Simulation summary

MACE-MPA-0 (machine-learned potential) predicts that Ti₂Au₃ (100) in P4/nmm (10.1 Å thick film) has a surface energy of 1.52 J/m².